{"compound": "Mg3Y3RhAgAu", "space_group": "P-6, #174", "method": "r²SCAN", "ΔEf [eV atom⁻¹]": -0.6}
{"compound": "HfW3N2", "space_group": "P4mm", "method": "PBEsol", "ΔEf [eV atom⁻¹]": -0.7}